monoclinic C<sub>6</sub>ClI<sub>2</sub>N<sub>3</sub>O<sub>6</sub> (space group C2, no. 5) / N12 (remark: doubtful) / mean electron mass 5.52 electron masses
BeCd2Se2Te (space group P3m1), on the lattice of BeZn2Se2Te / HSE06 / mean electron mass 0.16 electron masses
monoclinic C<sub>18</sub>H<sub>8</sub>N<sub>4</sub>O<sub>2</sub> (space group C2/m, no. 12), at 1 GPa / LDA (remark: doubtful) / mean electron mass 1.14 electron masses
triclinic C<sub>6</sub>H<sub>6</sub>N<sub>4</sub>O<sub>2</sub> (space group P-1, no. 2), +1% (100) biaxial strain / HISS (remark: doubtful) / mean electron mass 2.17 electron masses
Cd2Pb4Se3S3 (space group P1), on the lattice of Cd2Hg4Se3S3 / r2SCAN / mean electron mass 0.35 electron masses
triclinic Ge<sub>4</sub>P<sub>4</sub>Ru (space group P1, no. 1) / r2SCAN (remark: doubtful) / mean electron mass 0.25 electron masses
PbH3F (space group Pnma) / rev-vdW-DF2 / mean electron mass 0.53 electron masses
C4H6O2Te2 (space group P-1) / r2SCAN+D3(BJ) (remark: doubtful) / mean electron mass 2.06 electron masses
cubic AlNbO<sub>6</sub>Pb<sub>2</sub> (space group Fm-3m, no. 225) / LDA / mean electron mass 0.56 electron masses
orthorhombic Ba<sub>3</sub>O<sub>9</sub>Ti<sub>2</sub>Zr (space group Cmmm, no. 65), at 6 GPa / r2SCAN / mean electron mass 0.66 electron masses
triclinic C<sub>3</sub>H<sub>6</sub>N<sub>10</sub>O<sub>3</sub> (space group P1, no. 1), at 2 GPa / PBEsol+D3(BJ) (remark: doubtful) / mean electron mass 5.12 electron masses
triclinic BaRb<sub>2</sub>S<sub>4</sub>Zn<sub>2</sub> (space group P1, no. 1) / r2SCAN / mean electron mass 0.33 electron masses
trigonal HfLaO<sub>6</sub>Sb (space group P312, no. 149) / HSE06 / mean electron mass 0.51 electron masses
monoclinic indium sulfide (In<sub>2</sub>S<sub>3</sub>) (space group Cc, no. 9) / HSE06 / mean electron mass 0.24 electron masses
rhombohedral CuGdO<sub>2</sub> (space group R-3m, no. 166) / r2SCAN / mean electron mass 0.62 electron masses
monoclinic BCl<sub>5</sub>GeH<sub>3</sub>NSi (space group P2<sub>1</sub>/m, no. 11), at 1 GPa / rVV10 / mean electron mass 2.04 electron masses
monoclinic CK<sub>2</sub>P<sub>2</sub> (space group C2/m, no. 12) / optB86b-vdW / mean electron mass 1.21 electron masses
Mg4Zn3O7 (space group R-3m), -2% biaxial strain in the (0001) plane / PBEsol / mean electron mass 0.33 electron masses
tetragonal BaMo<sub>2</sub>O<sub>8</sub>Pb (space group I-4, no. 82) / r2SCAN / mean electron mass 1.36 electron masses
hexagonal CaNiO<sub>3</sub> (space group P6<sub>3</sub>mc, no. 186) / HSE06 / mean electron mass 2.19 electron masses
orthorhombic BaHfS<sub>4</sub>Sr (space group Cmmm, no. 65), biaxially strained by +1% in the (001) plane, cell otherwise fixed / r2SCAN (remark: doubtful) / mean electron mass 0.28 electron masses
C12H16Cl4N2O6Pt (space group P-1), at 8 GPa / HSE06+D3(BJ) (remark: doubtful: the cell isn't fully relaxed) / mean electron mass 1.35 electron masses
tetragonal CdPb<sub>4</sub>Te<sub>5</sub> (space group I4/mmm, no. 139) / r2SCAN / mean electron mass 0.17 electron masses
monoclinic AlGaSSeTe (space group Pc, no. 7), applied [100]–[010] shear of +3.38% / r2SCAN / mean electron mass 0.87 electron masses
orthorhombic Ga<sub>5</sub>N<sub>6</sub>Sc (space group Pmm2, no. 25) / LDA / mean electron mass 0.23 electron masses
orthorhombic C<sub>3</sub>H<sub>5</sub>I<sub>5</sub>NNb (space group Pna2<sub>1</sub>, no. 33) / r2SCAN+rVV10 / mean electron mass 3.57 electron masses
rhombohedral PtS<sub>7</sub>Sn<sub>3</sub>Te (space group R3m, no. 160) / WC (remark: doubtful) / mean electron mass 0.80 electron masses
wurtzite CdS (space group P63mc), -1% biaxial strain in the (10-10) plane / PBEsol / mean electron mass 0.12 electron masses [measured: unstrained CdS (P63mc): electron mass 0.2 m_e (at Γ)]
orthorhombic cesium cyanide (CsCN) (space group Pmmn, no. 59) / PBEsol (remark: doubtful) / mean electron mass 1.02 electron masses
orthorhombic carbon disulfide (CS<sub>2</sub>) (space group Pbcn, no. 60), at 0.5 GPa / r2SCAN+D3(BJ) (remark: doubtful) / mean electron mass 1.24 electron masses
trigonal H<sub>6</sub>MgSr<sub>2</sub> (space group P-3m1, no. 164), uniaxial [11-20] strain of -1% / mBEEF (remark: doubtful) / mean electron mass 0.45 electron masses
monoclinic Ag<sub>2</sub>LiS<sub>3</sub>SeV (space group Cm, no. 8) / PBEsol (remark: doubtful) / mean electron mass 2.45 electron masses